Calculated properties

1. Ag14ZnSn [Amm2]: r²SCAN number of electrons in occupied 5p states per Sn atom 3.3, band center ε_5p − EF of occupied Sn states -3.63 eV
2. CsSbH2Br8 [P-1]: r2SCAN+rVV10 number of electrons in occupied 5p states per Cs atom 6.0, cesium 5p band centre (filled states only, valence band top at zero) -6.79 eV, number of electrons in occupied 5s states per Sb atom 1.4, antimony 5s band centre (filled states only, valence band top at zero) -9.88 eV, number of electrons in occupied 5p states per Sb atom 2.4, number of electrons in occupied 1s states per H atom 0.6
3. CaLaMgAg [F-43m]: r²SCAN number of electrons in occupied 5d states per La atom 3.0, band center ε_5d − EF of occupied La states -1.19 eV, number of electrons in occupied 4f states per La atom 0.1, band center ε_4f − EF of occupied La states -0.91 eV, number of electrons in occupied 4d states per Ag atom 9.8, band center ε_4d − EF of occupied Ag states -4.66 eV
4. C16H11AgF2N3O2P [P-1]: r2SCAN+rVV10 number of electrons in occupied 4d states per Ag atom 9.8, silver 4d band centre (filled states only, valence band top at zero) -2.04 eV, number of electrons in occupied 2p states per C atom 2.7, carbon 2p band centre (filled states only, valence band top at zero) -5.38 eV, number of electrons in occupied 3p states per P atom 1.1, phosphorus 3p band centre (filled states only, valence band top at zero) -6.12 eV
5. La2Rh6As3 [P-62m]: r²SCAN number of electrons in occupied 4s states per As atom 1.5, band center ε_4s − EF of occupied As states -12.02 eV, number of electrons in occupied 4p states per As atom 3.5, band center ε_4p − EF of occupied As states -4.39 eV
6. LaAgZn3 [Cmcm]: r²SCAN number of electrons in occupied 5d states per La atom 2.7, band center ε_5d − EF of occupied La states -1.82 eV, number of electrons in occupied 4f states per La atom 0.2, band center ε_4f − EF of occupied La states -1.39 eV, number of electrons in occupied 4d states per Ag atom 9.8, band center ε_4d − EF of occupied Ag states -5.10 eV
7. Hf3RuAl3Si2 [P-62m]: r²SCAN number of electrons in occupied 5d states per Hf atom 3.1, band center ε_5d − EF of occupied Hf states -2.89 eV, number of electrons in occupied 4d states per Ru atom 7.6, band center ε_4d − EF of occupied Ru states -2.82 eV, number of electrons in occupied 3p states per Al atom 2.2, band center ε_3p − EF of occupied Al states -4.28 eV
8. AuAsF6 [C2/c]: r²SCAN number of electrons in occupied 2p states per F atom 5.5, fluorine 2p band centre (filled states only, valence band top at zero) -4.70 eV
9. Zr3GeN2 [P63/mmc]: r²SCAN number of electrons in occupied 4d states per Zr atom 2.7, band center ε_4d − EF of occupied Zr states -3.40 eV, number of electrons in occupied 4s states per Ge atom 1.4, band center ε_4s − EF of occupied Ge states -8.91 eV, number of electrons in occupied 4p states per Ge atom 2.8, band center ε_4p − EF of occupied Ge states -3.18 eV
10. TlSn2SbO8 [Cmmm]: r²SCAN number of electrons in occupied 6s states per Tl atom 0.7, thallium 6s band centre (filled states only, valence band top at zero) -5.67 eV, number of electrons in occupied 6p states per Tl atom 0.7, thallium 6p band centre (filled states only, valence band top at zero) -3.15 eV, number of electrons in occupied 5s states per Sn atom 0.6, tin 5s band centre (filled states only, valence band top at zero) -6.64 eV
11. C17H18BrO2P [P-1]: r2SCAN+rVV10 number of electrons in occupied 2p states per C atom 2.9, carbon 2p band centre (filled states only, valence band top at zero) -4.12 eV, number of electrons in occupied 1s states per H atom 0.7, hydrogen 1s band centre (filled states only, valence band top at zero) -5.11 eV, number of electrons in occupied 3p states per P atom 1.9, phosphorus 3p band centre (filled states only, valence band top at zero) -5.39 eV
12. Cs4Hf3Se14 [C2/c]: r2SCAN+rVV10 number of electrons in occupied 5p states per Cs atom 6.0, cesium 5p band centre (filled states only, valence band top at zero) -7.95 eV, number of electrons in occupied 5d states per Hf atom 2.8, number of electrons in occupied 4p states per Se atom 4.5, selenium 4p band centre (filled states only, valence band top at zero) -2.26 eV
13. Y3ScSb2 [Immm]: r2SCAN+rVV10 number of electrons in occupied 5p states per Sb atom 3.8, band center ε_5p − EF of occupied Sb states -3.25 eV
14. Hf6TaSn [Pm-3]: r²SCAN number of electrons in occupied 5d states per Hf atom 3.1, band center ε_5d − EF of occupied Hf states -1.49 eV, number of electrons in occupied 5d states per Ta atom 3.9, band center ε_5d − EF of occupied Ta states -1.45 eV, number of electrons in occupied 5s states per Sn atom 1.3, band center ε_5s − EF of occupied Sn states -8.31 eV
15. Y8P3NSe3 [R-3m]: r²SCAN number of electrons in occupied 4p states per Se atom 4.6, band center ε_4p − EF of occupied Se states -4.72 eV
16. Ti4Sn2C [I4/mmm]: r²SCAN number of electrons in occupied 3d states per Ti atom 2.9, band center ε_3d − EF of occupied Ti states -1.99 eV, number of electrons in occupied 5s states per Sn atom 1.4, band center ε_5s − EF of occupied Sn states -7.94 eV, number of electrons in occupied 5p states per Sn atom 3.2, band center ε_5p − EF of occupied Sn states -2.65 eV